DFT results

When B2CS [I-42d, #122] is calculated with LMBJ, the effective mass of electrons is 0.38 m0.